DFT results

K3VO3(O2) in Cm, (110) facet by r²SCAN (remark: may be polar) → surface energy 0.52 J/m2
(CO2)(TeF6) in Cmmm, (112) facet by r2SCAN+rVV10 → surface energy 0.12 J/m2
Cd2GeTe4 in I-4, (001) facet by r²SCAN → surface energy 0.35 J/m2
ZnH(OH) in P21, (111) facet by r2SCAN+rVV10 → surface energy 0.67 J/m2